First-principles data

Compound & Space group & System & Theory & Remark & Result \\
\hline
MoW & No. 67 & +1% biaxial strain in the (100) plane & r²SCAN & doubtful & strain energy per atom 4.887 meV per atom \\
CInY₃ & No. 221 & +2.4% biaxial strain in the (110) plane & optB88-vdW & - & strain energy per atom 14.70 meV per atom; average in-plane stress (σ_xx + σ_yy)/2 (tensile > 0) 4.058 GPa \\
Si₄TaV & No. 3 & +2% biaxial strain in the (100) plane, other dimensions held & PET-OMAD-S (machine-learned potential) & - & strain energy per atom 14.60 meV per atom; average in-plane stress (σ_xx + σ_yy)/2 (tensile > 0) 8.313 GPa \\
Ag₂GaTb & No. 225 & -0.8% uniaxial strain along [001] & PET-OMat-S (machine-learned potential) & - & strain energy per atom 0.058 meV per atom; longitudinal stress in uniaxial tension (+) or compression (−) -0.116 GPa \\
BaLiAgGeSe4 & I-4 & +2% uniaxial strain along [001] & WC & - & strain energy per atom 0.936 meV per atom; longitudinal stress in uniaxial tension (+) or compression (−) 0.553 GPa \\
cubic Cs3Sb & Fm-3m & -3% uniaxial strain along [110] & PET-OMat-S (machine-learned potential) & - & strain energy per atom 0.404 meV per atom; longitudinal stress in uniaxial tension (+) or compression (−) -0.211 GPa \\
MoS₄Zr & No. 187 & -1.6% uniaxial strain along [0001] & GFN1-xTB (tight binding) & doubtful: it relaxed to a cell whose proportions differ from the given one's by over 8% & strain energy per atom 1.305 meV per atom; longitudinal stress in uniaxial tension (+) or compression (−) -1.311 GPa \\
GeSeSn₂Te₂ & No. 164 & -0.8% biaxial strain in the (0001) plane & PBEsol & doubtful & strain energy per atom 0.842 meV per atom \\
Al₂Ga₂InSb₅ & No. 44 & +2% biaxial strain in the (100) plane & MACE-MPA-0 (machine-learned potential) & - & strain energy per atom 7.301 meV per atom; average in-plane stress (σ_xx + σ_yy)/2 (tensile > 0) 1.846 GPa \\
N₅Nb₂Ti₃ & No. 139 & +3% uniaxial strain along [100] & PET-OMat-S (machine-learned potential) & - & strain energy per atom 8.651 meV per atom; longitudinal stress in uniaxial tension (+) or compression (−) 8.839 GPa \\
Ba₂NbO₆Sc & No. 123 & +1.5% biaxial strain in the (001) plane & PBEsol & - & strain energy per atom 6.188 meV per atom; average in-plane stress (σ_xx + σ_yy)/2 (tensile > 0) 4.867 GPa \\
GaIn₃S₆ & No. 146 & +0.75% uniaxial strain along [11-20] & PET-OMAD-S+D3(BJ) (machine-learned potential) & - & strain energy per atom 0.317 meV per atom; longitudinal stress in uniaxial tension (+) or compression (−) 0.663 GPa \\